When a 5-layer stack of WS2 in AbA BcB CaC BcB CaC stacking (stacking notation starts at the bottom, capitals mark anions) is calculated with HSE06 on r2SCAN+rVV10 geometries (remark: not checked against measurements), the conduction band minimum at K relative to the top vacuum level is -3.896 eV, the fraction of the CBM probability density in layer 1 from the bottom is 100 %, the fraction of the CBM probability density in layer 2 from the bottom is 0.00 %, the fraction of the CBM probability density in layer 3 from the bottom is 0.00 %, the fraction of the CBM probability density in layer 4 from the bottom is 0.00 % and the fraction of the CBM probability density in layer 5 from the bottom is 0.00 %. When C-doped puckered SnS monolayer, C on the S sublattice, free-standing is calculated with HSE06 (remark: such sites, shapes and spins missed their lab check), the total magnetic moment (spin only) in charge state 0 is 0.0 Bohr magnetons, the shortest C–S bond length, charge state 0 is 1.82 Å, the net Bader charge of C in the 0 charge state is -1.19 e, the total magnetic moment (spin only) in charge state -1 is 1 Bohr magnetons, the shortest C–Sn bond length, charge state -1 is 2.18 Å and the net Bader charge of C in the -1 charge state is -1.48 e. When the reaction PF3* → PF2* + F* on Rh(211) is calculated with harmonic transition-state theory on optB88-vdW//rev-vdW-DF2 (remark: the same calculation in rev-vdW-DF2 missed its lab check on barriers), the lg(k_fwd/s⁻¹) at 200 °C is 5.5, the lg(k_fwd/s⁻¹) at 300 °C is 6.7, the lg(k_fwd/s⁻¹) at 400 °C is 7.6, the base-10 logarithm of the per-site reverse rate constant in s⁻¹ at 300 °C and unit coverages is 5.4 and the log10 of the reactive uptake coefficient per gas-surface collision at T = 300 °C is 0.0. When substitutional Ta on the Mo site next to Te vacancy in freestanding 2H-MoTe2 monolayer is calculated with rev-vdW-DF2, the stable charge state at midgap Fermi level is -1 e. When the product complex of the gas-phase ligand exchange Mo(CH2CHCH2)Cp(CO)2 + BH3 → MoHCp(CO)2 + BH2CH2CHCH2 (singlet spin state) is calculated with PBE0-D3(BJ)//ωB97X-D3(BJ) (remark: not checked against measurements), the enthalpy change from the free reactants at 298 K is -84.3 kJ/mol. When GeH4 + SiCl2 → GeH3SiHCl2 (insertion, gas phase) is calculated with transition-state theory with Eckart tunneling on CCSD(T)//ωB97X-D3(BJ) (remark: the same calculation in ωB97M-V missed its lab check on rates; may be far slower at low pressure; its basis overbinds saddles with such heavy atoms, so the barrier is probably too low), the log₁₀ of the rate coefficient in cm³ molecule⁻¹ s⁻¹ at 100 °C in the high-pressure limit is -25.6, the log₁₀ of the rate coefficient in cm³ molecule⁻¹ s⁻¹ at 200 °C in the high-pressure limit is -22.9, the log₁₀ of the rate coefficient in cm³ molecule⁻¹ s⁻¹ at 300 °C in the high-pressure limit is -21.1 and the log₁₀ of the rate coefficient in cm³ molecule⁻¹ s⁻¹ at 400 °C in the high-pressure limit is -19.8. When the reaction Al(CH3)I2* → Al(CH3)I* + I* on Al-terminated γ-TiAl(110) is calculated with RPBE//rev-vdW-DF2, the activation energy from the adsorbed reactant is 0.03 eV and the transition-state energy relative to the gas-phase reactant is -0.98 eV. We ran PBEsol on a single Pt adatom on Ti(0001) (unreacted with the surface) (remark: the same calculation in r2SCAN+rVV10 missed its lab check; includes a change of the slab's own moment; the program warned about an electronic state; the slab's magnetism may be an artefact) and found that its −E_ads, relative to the free atom (positive for stable adsorption) is 7.91 eV. When a Cl atom (bonded to 3 Mo of the surface; one of 2 alike) of reacted SiH2Cl2 (split into SiH2 (on Mo) and 2 × Cl (on Mo)) on bare Mo(110) (coverage 0.89 per nm²) is calculated with r2SCAN+rVV10 (remark: other products may be lower), the d_min(Cl_ads–Mo_surf) is 2.48 Å, the longest adsorbate–surface Cl–Mo bond is 2.58 Å and the vertical distance above the highest heavy atom of the adsorbate-free surface is 1.9 Å. We ran PBEsol on interstitial H at the coincidence interface of B20 CoSi(001) with Ti(0001) (1 solute per 1.15 nm², 6:15 surface unit cell match, twist angle 0°, Ti strain 3.4% and -0.5%) (remark: the same calculation in r2SCAN missed its lab check; an idealized interface, with no sites tried inside the Ti; the partner has distorted; the interface was relaxed in a higher electronic state; the conductor would break within itself first) and found that its effect of solute on work of separation, per solute atom, Rice-Wang (positive = cohesion-enhancing, negative = embrittling), Ti-side fracture surface carrying the solute is -0.41 eV. When an O atom (neighbours Ga at 1.83 Å (which has 4 O), Ga at 1.92 Å (3 O), Ga at 1.94 Å (4 O); 2.78 Å from the defect) at an O vacancy holding one H (charge 0; as H on metal; the missing O was bonded to 3 Ga; nearest metals Ga at 1.8 Å, Ga at 1.9 Å, Ga at 2.1 Å, Ga at 3.1 Å and Ga at 3.3 Å) in amorphous Ga2O3 (a-Ga2O3) is calculated with r2SCAN (remark: not checked against measurements; a learned potential made the glass; this form is never the stable one in HSE06), the Fermi contact coupling A_iso of ¹⁷O is -40.8 MHz, the smallest-magnitude ¹⁷O A-tensor principal component is -33.6 MHz, the ¹⁷O hyperfine coupling Ayy (intermediate-magnitude principal value) is -33.7 MHz and the largest-magnitude ¹⁷O A-tensor principal component is -55.1 MHz. We ran HSE06//r2SCAN+rVV10 on the reaction O(surface) + 2 HF(g) → 2 F(surface) + H2O(g) on fluorinated bixbyite In2O3(111) at 3.4 bridging F per square nanometre, following replacement of 2.3 O per square nanometre by 2 F apiece (1.78 nm² surface cell) (remark: not checked against measurements; a rebuilt layer, which a real surface needn't reach) and found that its mean reaction energy between zero coverage and this coverage is -1.20 eV and its avg. reaction energy, initial coverage 1.7 nm⁻², final coverage as stated is -1.14 eV. When the removal of one surface atom as GeBr4(g) on Si0.5Ge0.5(100)-(2×1), one H on each dimer atom, with 3.3 H nm⁻² subsequently substituted by Br (1.23 nm² surface cell) is calculated with RPBE//r2SCAN+rVV10 (remark: not checked against measurements; an upper bound; one random arrangement of the alloy), the ΔE_rem (minimum over sites found, any ligands supplied by the surface) is 5.96 eV. When a C atom (bonded to 3 H and Si; one of 2 alike) of gaseous dichlorodimethylsilane (SiMe2Cl2) (isolated gas-phase molecule) is calculated with r2SCAN+rVV10, the bond length d(C-H) is 1.09 Å and the bond length d(C-Si) is 1.85 Å. We ran r2SCAN (VASP) on Te on P's site at the coherent twin boundary on (111) in gallium monophosphide (F-43m, no. 216) (polar rotation twin boundary, defect charge +1, with respect to the same defect in the bulk on the lower-energy side) (remark: not checked against measurements; uncertain by about 0.005 eV from the potential step across the fault) and found that its segregation energy in a hexagonally stacked layer 1.2 Å from the fault centre towards the cation face is -0.040 eV, its segregation energy E_seg (negative if favorable) in locally cubic stacking, 2.0 Å from the fault center on the anion-face side is -0.011 eV, its segregation energy in a cubic-stacked layer 4.3 Å from the fault centre towards the cation face is 0.000 eV, its segregation energy E_seg (negative if favorable) in locally cubic stacking, 5.1 Å from the fault center on the anion-face side is -0.002 eV and its segregation energy in a cubic-stacked layer 7.5 Å from the fault centre towards the cation face is 0.002 eV. When the reaction IrCl2(CO)2* + CO(g) → IrCl2(CO)3* at the added Ir atom (originally bonded to 3 Ir) on Ir(111) with a single adatom (1.59 nm² surface cell) is calculated with RPBE//r2SCAN+rVV10 (remark: not checked against measurements; a state may be metastable), the reaction energy ΔE for taking up the ligand is -0.66 eV.